First-principles data

Pd3Se4 (space group R-3m), selenium-site phosphorus (site 1 of 2), on 1 of 16 sublattice sites; TM (remark: doubtful: it includes the strain energy of another functional's geometry); substitution energy E_sub: 0.76 eV
PbSe2 (space group I4/mcm), lead-site zirconium, on 1 of 8 sublattice sites; MACE-MPA-0 (machine-learned potential); substitution energy E_sub: -2.17 eV